Compound, Symmetry, Case, Method, net magnetization [μB/atom]
Na2Ti3Cl8, R-3m, -, r²SCAN+rVV10, 0.5
NbTiO4, P4/mmm, "+1.6% [001] uniaxial strain, lateral dimensions fixed", DFT-LDA, 0.2
NiZn, P4/mmm, on the lattice of PdZn, GGA-PBEsol, 0.0
Ti6Fe7Al16, Immm, -, GGA-PBE, 0.1
CaMn2F8, I422, -, r2SCAN meta-GGA, 0.0
Sr2MgOsO6, Fm-3m, -, GGA-PBEsol, 0.2
Mn2FeCuSb2, R3m, -, DFT-LDA, 1.2
RbFe2O6, Fd-3m, -, RPBE, 0.8